Formula & Case & Functional & Remark & Thermochemical threshold energy at 0 K [eV] \\
\hline
gas-phase dissociative ionization e⁻ + SnMe3(SiH3) → SnMe2(SiH3)⁺ + CH3 + 2 e⁻ & - & ωB97M-V//ωB97X-D3(BJ) & not checked against measurements & 9.31 \\
gas-phase dissociative electron attachment e⁻ + Cu(acac)(CNMe) → Cu(acac) + CNMe⁻ (as loosely held pieces) & CNMe: methyl isocyanide, acac: acetylacetonato & B2GP-PLYP-D3(BJ)//ωB97X-D3(BJ) & not checked against measurements & 2.10 \\
the gas-phase dissociative ionization e⁻ + TaPhF4 → TaPhF3⁺ + F + 2 e⁻ & - & PBE0-D3(BJ)//ωB97X-D3(BJ) & not checked against measurements & 12.48 \\
the gas-phase dissociative electron attachment e⁻ + Mo(NtBu)2Me → Mo(NtBu)2⁻ + CH3 & - & ωB97M-V//ωB97X-D3(BJ) & not checked against measurements & 1.56 \\
F-loss channel forming CF$_3$CHCF$_3$⁻ in DEA to gaseous CF$_3$CHFCF$_3$ & parent molecule: 1,1,1,2,3,3,3-heptafluoropropane & PBE0-D3(BJ)//ωB97X-D3(BJ) & not checked against measurements & 2.04 \\
the gas-phase dissociative ionization e⁻ + RuCl2Br2 → RuClBr2 + Cl⁺ + 2 e⁻ & - & PBE0-D3(BJ)//ωB97X-D3(BJ) & not checked against measurements & 15.45 \\
process e⁻ + ReO$_2$(NH$_2$) → ReO$_2$ + NH$_2$⁻ (dissociative attachment, gas phase) & - & CCSD(T)//ωB97X-D3(BJ) & not checked against measurements; some of this molecule's thresholds have a large triples correction & 3.95 \\
gas-phase dissociative ionization e⁻ + HfCl4(NCMe) → HfCl4 + MeCN⁺ + 2 e⁻ & NCMe: acetonitrile & PBE0-D3(BJ)//ωB97X-D3(BJ) & not checked against measurements & 12.51 \\